DFT results

At the AM05 level, a neutral C_i center in YNiP in P6_3/mmc, hexagonal (36-site supercell, all Δμ = 0 relative to the elemental phases) (remark: doubtful: it includes the strain energy of another functional's geometry) shows a formation energy of 1.55 eV.

At the r²SCAN level, a neutral V_Hg center in Mg3HgS4 in Cmmm, orthorhombic (32-site supercell, all Δμ = 0 relative to the elemental phases) shows a formation energy of 1.94 eV.

At the r2SCAN+SOC level, a neutral Sb vacancy (4-fold site) in Ca2Rh4InSb3 in P-4m2 (30-atom cell, from the pure elements) (remark: doubtful: it includes the strain energy of another functional's geometry) shows a formation energy of 2.54 eV.

At the MACE-MPA-0 (machine-learned potential) level, a neutral La vacancy (6-fold site) in La5Ga2Sn in I4/mcm (32-atom cell, from the pure elements) shows a formation energy of 1.69 eV.

According to r2SCAN+SOC, a neutral H_i center in Sc6ZnBi2 in P-62m, hexagonal (27-site supercell, all Δμ = 0 relative to the elemental phases) has a formation energy of -1.02 eV.

At the r²SCAN level, a neutral Pd_Mg center in MgTi2Pd4Zn in R-3m, rhombohedral (32-site supercell, all Δμ = 0 relative to the elemental phases) shows a formation energy of 0.33 eV.

According to GGA-PBEsol, a neutral B_i center in Sc2NO in R-3m, rhombohedral (28-site supercell, all Δμ = 0 relative to the elemental phases) has a formation energy of 4.00 eV.

According to r2SCAN+SOC, a neutral V_Nb center (16-fold site) in Nb4SiC2 in Cmcm, orthorhombic (42-site supercell, all Δμ = 0 relative to the elemental phases) (remark: doubtful: it includes the strain energy of another functional's geometry) has a formation energy of 3.08 eV.

According to GGA-PBEsol, a neutral V_Rb center in Rb2Ag2ZrSe2Te2 in C2, monoclinic (36-site supercell, all Δμ = 0 relative to the elemental phases) has a formation energy of 2.75 eV.

According to r2SCAN+D3(BJ)-ATM, a neutral Zn_Cd center (site 1 of 3) in Cd6ZnS7 in I-4m2, tetragonal (28-site supercell, all Δμ = 0 relative to the elemental phases) has a formation energy of -0.27 eV.

At the GGA-PBEsol level, a neutral Ag_Se center (next to 1 Ag, 2 Na and 3 Y) in NaY2AgSe4 in P2/m, monoclinic (32-site supercell, all Δμ = 0 relative to the elemental phases) shows a formation energy of 4.06 eV.

According to SevenNet-0 (machine-learned potential), a neutral Ta_Mo center (next to 3 C and 3 N) in Ta2Mo2CN3 in P3m1, trigonal (32-site supercell, all Δμ = 0 relative to the elemental phases) (remark: doubtful: the cells may differ in a second way, such as a distortion that only some of them made, so their differences needn't come from the stated change) has a formation energy of -0.94 eV.

According to HSE, a neutral V_Sb center (site 2 of 2) in Y5ZrSb6 in C2/m, monoclinic (36-site supercell, all Δμ = 0 relative to the elemental phases) (remark: doubtful: it includes the strain energy of another functional's geometry) has a formation energy of 3.58 eV.

According to r²SCAN, a neutral C_B center (next to 2 B and 1 C) in LuB2C in Pbam, orthorhombic (32-site supercell, all Δμ = 0 relative to the elemental phases) has a formation energy of 1.31 eV.

According to OFR2, a neutral Sc_i center in BaScB2O6 in R-3, rhombohedral (30-site supercell, all Δμ = 0 relative to the elemental phases) (remark: doubtful: it includes the strain energy of another functional's geometry) has a formation energy of -8.45 eV.

At the MACE-MPA-0 (machine-learned potential) level, a neutral Ca_i center in Ca2Au8Sn in P-1, triclinic (33-site supercell, all Δμ = 0 relative to the elemental phases) (remark: doubtful: the cell, or its vacuum, may be too small for this result) shows a formation energy of -1.24 eV.

At the LAK level, a neutral V_Mo center in MoReS2Te2 in Imm2, orthorhombic (24-site supercell, all Δμ = 0 relative to the elemental phases) (remark: doubtful: it includes the strain energy of another functional's geometry) shows a formation energy of 2.59 eV.

At the HSE level, a neutral V_H center in SrH4O2I2 in C2/m, monoclinic (27-site supercell, all Δμ = 0 relative to the elemental phases) shows a formation energy of 2.92 eV.

At the GGA-PBEsol level, a neutral H_i center in BaBr2 in P31m, trigonal (27-atom supercell, Br-rich conditions) shows a formation energy of 2.07 eV.

According to HSE06+D3(BJ), a neutral V_S center (site 2 of 3) in TaSnS3Se in P3m1, trigonal (24-site supercell, all Δμ = 0 relative to the elemental phases) (remark: doubtful: it includes the strain energy of another functional's geometry) has a formation energy of 2.25 eV.

According to PET-OMat-S (machine-learned potential), a neutral V_P center (next to 4 In) in In2AlPSb2 in P3m1, trigonal (48-site supercell, all Δμ = 0 relative to the elemental phases) has a formation energy of 1.73 eV.

At the SCAN level, a neutral V_Ge center (site 4 of 5) in SnGe5 in P6_3mc, hexagonal (48-atom supercell, Ge-rich conditions) (remark: doubtful: it includes the strain energy of another functional's geometry) shows a formation energy of 1.33 eV.

According to r²SCAN, a neutral Mg_i center in D019 Mg3Y (24-atom supercell, Mg-rich conditions) has a formation energy of 1.51 eV.

At the GGA-PBEsol level, a neutral Mo_Nb center in NbMo5PtAg in Pmm2, orthorhombic (32-site supercell, all Δμ = 0 relative to the elemental phases) shows a formation energy of 0.33 eV.